First-principles data

Compound & Symmetry & Theory & Remark & Alloy formation enthalpy from the Pm$\bar{3}$m parent compounds Ag$_{3}$In and Au$_{3}$In [meV/atom] \\
\hline
Ag$_{2}$AuIn & P4/mmm, #123 & RPA@r²SCAN & doubtful: the cell and its end members may not have kept one structure & -43.66 \\